{"formula": "Ge2SnSiO8", "sg": "Immm", "case": "-0.8% biaxial strain in the (010) plane", "xc": "MACE-MPA-0 (machine-learned potential)", "volume [Å³/atom]": 9.9}
{"formula": "ilmenite-type sodium metaniobate", "sg": "R-3", "xc": "PBEsol", "remark": "doubtful", "hole mass (harmonic mean over directions) [m_e]": 2.574}
{"formula": "Na2LiAs3S6", "sg": "P2/m", "xc": "PET-MAD-S 1.6 (machine-learned potential)", "bulk modulus [GPa]": 63}
{"formula": "Ga4PBiSb2", "sg": "I-4", "xc": "PET-OMat-S (machine-learned potential)", "volume [Å³/atom]": 28.3}